First-principles data

CO2 on the bare CoSi2(111) surface, terminated by a complete Si-Co-Si trilayer (molecular adsorption, coverage 0.91 nm⁻²) was studied in r2SCAN+rVV10 (remark: not checked against measurements), where its adsorption energy, defined as E(adsorbate/surface) − E(surface) − E(free adsorbate) equals -0.96 eV.

Within PBEsol + Landauer transport, Cu at the Σ3(111)[1-10] coherent twin boundary in fcc Rh (replacing Rh, 5.33 solute atoms per nm²) (remark: the same calculation in r2SCAN missed its lab check on pure metals' clean boundaries; may not be converged) is found to have an added area-specific resistance vs. the undoped boundary of 0.259 fΩ m², an area-specific resistance of 0.337 fΩ m², an average electron reflection coefficient of 42.6 % and a Landauer G/A of 1.264 ×10¹⁵ S/m².

Within PBE0-D3(BJ)//ωB97X-D3(BJ), the gas-phase dissociative ionization e⁻ + Mg(allyl)2 → Mg(allyl)⁺ + allyl + 2 e⁻ (remark: not checked against measurements) is found to have a thermochemical threshold at 0 K of 8.81 eV.

C2H2 adsorbed on α-cristobalite SiO2(101) with 4.9 single silanols per nm² (coverage 0.61 per nm², intact) was studied in HSE06-D3//r2SCAN+rVV10 (remark: the same calculation in r2SCAN+rVV10 missed its lab check; at best metastable, as a reacted form is lower in r2SCAN+rVV10), where its adsorption energy, defined as E(adsorbate/surface) − E(surface) − E(free adsorbate) equals -0.38 eV.

Within LAK on r2SCAN geometries, a Zn atom (bonded to 4 O at 1.88 to 2.06 Å) in low-density a-InGaZnO4 model with ρ = 4.75 g·cm⁻³ (quenched, defect-free, sample ID 8) (remark: such values missed their lab check; a learned potential made the glass) is found to have a ⁶⁷Zn quadrupolar coupling constant C_Q of 29.1 MHz.

cyclic CH2CHCHCHCHCH adsorbed on the Si-terminated (10-11) surface of hexagonal MoSi2 was studied in r2SCAN+rVV10//rev-vdW-DF2 (remark: the same calculation in rev-vdW-DF2 missed its lab check), where its ΔE_form (ref. CH4(g) and H2(g)) equals 6.46 eV.

the gas-phase reaction Ti(N(CH3)2)4 + cyclo[NHSiH2NHSiH2] → Ti(cyclo[NSiH2NHSiH2])(N(CH3)2)3 + HN(CH3)2 (second reactant: a molecular model of a silazane ring of two Si; surface modeled: silicon nitride) was studied in ωB97X-D3(BJ), where its reacting Ti-N bond length in reactant 1 equals 1.90 Å, its Mayer bond order in reactant 1 of the Ti–N bond involved in the reaction equals 0.96 and its Hirshfeld charge of Ti in the first reactant equals 0.51 e.

The reaction [CHO2]* + HfCl4 → Cl* + [CHO2]HfCl3* at a full inhibitor layer of HCOOH (bound by HCOOH → CHO2* + ½ H2; 7.6 per nm²), less one molecule per cell, on clean ruthenium (0001) surface (lateral cell area: 1.57 nm²) was studied in rev-vdW-DF2//r2SCAN+rVV10 (remark: not checked against measurements), where its ETS relative to the separated reactants equals -1.32 eV, its activation barrier from the adsorbed state equals 0.30 eV and its ΔE_rxn (separated reactants → adsorbed products) equals -1.33 eV.

Within r2SCAN+rVV10, antipolar orthorhombic (Pbca) ZrO2 doped with 9.38 cat.% Mg, charge-compensated by oxygen vacancies on 4.69% of the O sites (0 GPa, Zr29Mg3O61 quasirandom supercell, single configuration) is found to have an average QTAIM atomic charge of Mg of 1.77 e, an average QTAIM atomic charge of Zr of 2.68 e and an average QTAIM atomic charge of O of -1.36 e.

calcium-doped tetragonal ZrO2 (space group P42/nmc) with Ca on 3.12% of its cation sites and compensating vacancies on 1.56% of its O sites (epitaxially strained to the (001) plane of the polar phase at -2% biaxial strain, in its own lowest-energy orientation, single Zr31CaO63 SQS) was studied in DFT (PBEsol) (remark: the same calculation in r2SCAN+rVV10 missed its lab check), where its direction-averaged clamped-strain static permittivity equals 39.9, its static permittivity normal to the film at fixed strain, with its fourfold axis in the film's plane equals 53.1, its lowest principal static dielectric constant at constant strain equals 21.0, its intermediate principal clamped static permittivity ε^S equals 45.1 and its maximum principal value of the clamped static dielectric tensor (constant strain) equals 53.7.

the a fault with a vector of about [0.6 -0.7 0.5], which began as the Ir-rich antiphase boundary on (2 1 0) with displacement vector 1/2[1 -1 1] in CsCl-type IrAl was studied in PBEsol + spin-orbit coupling + Landauer transport (remark: the same calculation in r2SCAN missed its lab check on pure metals' clean boundaries; it slid to another displacement vector as it relaxed), where its area-specific resistance equals 6.59 fΩ m², its average electron reflection coefficient equals 67.2 % and its Landauer G/A equals 0.1019 ×10¹⁵ S/m².

Within DFT (PBEsol), polar orthorhombic (Pca21) Hf0.5Zr0.5O2 with Ge on 6.25% of the cation sites ((111) film at +2% biaxial strain, one quasi-random Hf15Zr15Ge2O64 cell, single domain, axis 1 the long one and 3 along the polarization as counted from fluorite) (remark: not checked against measurements) is found to have a piezoelectric stress coefficient e31 of -3.44 C m⁻², a piezoelectric stress coefficient e32 of -2.24 C m⁻², a piezoelectric stress coefficient e15 of -0.63 C m⁻² and a piezoelectric stress coefficient e24 of 0.79 C m⁻².